Calculated properties

ZnHf2S4 (zinc hafnium sulfide) (Pmma, #51), spin-restricted; r2SCAN; ΔE_f -1.5 eV atom⁻¹
ScHf4MoTc2O (P4/mmm); r2SCAN; cell volume per atom 17 A^3/atom
LiBSe2 (I-42d), temperature: 300; Boltzmann equation in r2SCAN+rVV10; average κ_L at room temperature (BTE, r2SCAN) 10.43 W/mK; κ_lat along the lowest-conductivity axis (T = 300 K, r2SCAN+rVV10) 10 W/mK; ratio of maximum to minimum directional lattice thermal conductivity at room temperature from the Boltzmann transport equation with the r2SCAN functional 1.12; average frequency-normalised phonon linewidth at room temperature (Boltzmann transport, r2SCAN) 1.30 %; fraction of the phonon thermal conductivity carried by interband tunneling at room temperature (r2SCAN BTE) 2.00 %
La2ThO4Te (P4/mmm); r2SCAN+rVV10; magnetization M 0.0 μB per atom
Mg2Ni9Ge8 (P-31m); r2SCAN; lowest principal resistivity ρ_min at room temperature (phonon scattering only) 12.68 micro-ohm cm; ratio of the largest to the smallest principal resistivity 3.55; phonon-limited resistivity at 77 K from the Ziman formula (r2SCAN) 4.17 micro-ohm cm; temperature coefficient of the phonon-limited resistivity at room temperature in r2SCAN 0.358 % per K; r2SCAN Drude scattering time τ at room temperature 13.8 fs; ħω_p (r²SCAN) 3.81 eV
NaBi3 (Pm-3m); isotropic Eliashberg theory in PBEsol; superconducting critical temperature T_c from the isotropic Eliashberg equations 7.0 K
Tl2Si2O5 (R32, #155); HSE06; theoretical minimum direct band gap 4.27 eV
Cu4Cd2Zn intermetallic (R-3, #148); r2SCAN; magnetization M 0.0 μB per atom